First-principles data

Formula	Symmetry	System	Method	Remark	Result
Mo₅NbTi₂	I4/mmm	neutral Mo monovacancy (next to 2 Mo, 2 Nb and 4 Ti), 32-atom cell, from the pure elements	HSE06 hybrid DFT	doubtful: it includes the strain energy of another functional's geometry	defect formation energy 2.87 eV
Zn3HgSe4	Cm	-	Stillinger-Weber (force field)	-	G_VRH 27.29 GPa; VRH-averaged elastic modulus E 72.09 GPa; highest Γ-point phonon frequency of the simulation cell 327.2 cm⁻¹; mixing energy relative to ZnSe and HgSe in the P63mc structure 12.53 meV per atom; Voigt-Reuss-Hill Poisson ratio ν_VRH 0.321; polycrystalline P-wave velocity 4.097 km s⁻¹
ordered Sn₀.₅Ge₀.₅Se₂	C2/c	atomically thin sheet, 1 layer	rVV10	doubtful: the gap is so narrow that the bands may be inverted	electron effective mass m* 0.32 m0
CdO	P6₃mc	-	r2SCAN meta-GGA	-	lattice parameter a 3.608 Å; c lattice constant 11.57 Å
La₄GeBiTe₂	P2/m	Gd dopant on a La site (next to 1 Bi, 2 Ge and 3 Te), 1 in 16	DFT (PBEsol)	-	lattice parameter a 7.799 Å; lattice constant b 4.502 Å; c lattice constant 7.844 Å; avg. dopant–NN distance (6 neighbors) 3.138 Å; volumetric strain based on volume per atom -0.699 %
Hf₂Si	-	(100) thin film, about 10 Å thick, with Nb for the outermost Hf	vdW-DF-cx	-	electron work function 3.37 eV
FeGeO₃ clinopyroxene	C2/c	-	r²SCAN+rVV10	-	calculated band gap 0.00 eV
dittmarite-type KH₂NiPO₅	-	-	SevenNet-l3i5 (machine-learned potential)	-	cell volume per atom 11.2 Å³/atom
Bi₂GaZr₆	P6̄2m	neutral Zr monovacancy (12-fold site), 27-atom cell, from the pure elements	HSE06 hybrid DFT	doubtful: it includes the strain energy of another functional's geometry	defect formation energy 2.94 eV
Hf2MnFe3	R-3m	-	r2SCAN meta-GGA	-	magnetization M 1.20 μ_B/atom
SrNa₂O₂(112̄0) surface	P3̄m1	7.5 Å film	DFT-LDA	doubtful: it includes the strain energy of another functional's geometry	surface formation energy 1.05 J/m²
NiZrSi	P4/nmm	-	r²SCAN+rVV10	-	density of states within about 0.4 eV of the Fermi energy 0.605 states/eV per atom
MgTe	F-43m	Hf substituting for Mg, 1 in 16	TASK	-	total spin moment per cell 1.988 μB; highest spin magnetic moment among all atomic sites 1.343 μB
Zr4Ru7Ge6	Im-3m	Sb substituting for Ge, 1 in 12	DFT (PBEsol)	-	density of states within about 0.4 eV of the Fermi energy 0.568 states/eV per atom
cubic Laves phase Co₂Ti	-	Nb dopant on a Co site, 1 in 16	DFT-LDA	-	density of states within about 0.4 eV of the Fermi energy 1.393 states/eV per atom
Ca₂GeS₄	P2₁	N dopant on a S site (site 3 of 4), 1 in 16	r²SCAN+D3(BJ)	-	total spin moment per cell 1 μB; highest spin magnetic moment among all atomic sites 0.625 μB
NbBa₅N₄F₂	Amm2	O dopant on a N site (4-fold site), 1 in 16	HSE06 hybrid DFT	-	density of states within about 0.4 eV of the Fermi energy 0.158 states/eV per atom
Mo₅W₂(101) surface	I4/mmm	9.3 Å film	DFT (PBEsol)	-	surface formation energy 3.75 J/m²
BaZnGa2Al	I-4m2	neutral Al-on-Zn antisite, 25-atom cell, from the pure elements	MACE-MPA-0 (machine-learned potential)	-	defect formation energy -0.08 eV
NbS2H	R3m	sheet, 4 layers	HSE06+D3	-	thickness between the outermost atoms 22.30 Å; mean interlayer d-spacing 6.353 Å
ordered Hg₀.₆Zn₀.₄S	Cm	-	HSE06 hybrid DFT	-	average distance from Hg to its 4 nearest neighbors 2.555 Å
Zn₃CaGe₂	C2/m	-	r2SCAN meta-GGA	-	lattice parameter a 16.02 Å; lattice constant b 4.072 Å; c lattice constant 7.572 Å; theoretical density 5.663 g/cm³; average nearest-neighbor distance ⟨d_NN⟩ 2.603 Å; interaxial angle β in the conventional cell 115.1 degrees
Ru₂MgGe₂	I4/mmm	Li dopant on a Mg site, 1 in 5	HSE06 hybrid DFT	doubtful: it includes the strain energy of another functional's geometry	substitutional energy 0.57 eV
GaZr₂(112̄0) surface	P6₃/mmc	9.6 Å film	HSE12s	doubtful: it includes the strain energy of another functional's geometry	surface formation energy 1.76 J/m²
SnV₃	P4/mmm	Pb dopant on a Sn site, 1 in 8	OFR2	doubtful: it includes the strain energy of another functional's geometry	substitutional energy 1.14 eV
delafossite InAgO₂	-	Hg dopant on an In site, 1 in 7	N12	doubtful	total spin moment per cell 1 μB
CuSrSi₃	I4mm	-	HSE06 hybrid DFT	-	density of states within about 0.4 eV of the Fermi energy 0.175 states/eV per atom
Mn₃Ta	P3m1	Pb dopant on a Ta site (next to 13 Mn and 3 Ta), 1 in 9	r2SCAN meta-GGA	not the ground state	density of states within about 0.4 eV of the Fermi energy 0.901 states/eV per atom; spin polarization around the Fermi energy 35.05 %; total spin moment per cell 36.08 μB; highest spin magnetic moment among all atomic sites 3.495 μB
MoBi₂O₆	P4₂/mnm	Sn dopant on a Bi site, 25% Sn	mBJ	-	total spin moment per cell 1 μB; highest spin magnetic moment among all atomic sites 0.790 μB
Ti3Ru	Immm	(010) surface, 4.4 Å film	rMS-RPBEl	doubtful: it includes the strain energy of another functional's geometry	surface formation energy 2.07 J/m²
Ca₂H₃Br(101̄0) surface	P3̄m1	10.0 Å film	SCAN	doubtful: it includes the strain energy of another functional's geometry	surface formation energy 0.95 J/m²
Ge₃SeTe₂	P3m1	S dopant on a Se site, 1 in 4	vdW-DF-C09	doubtful: it includes the strain energy of another functional's geometry	substitutional energy -0.29 eV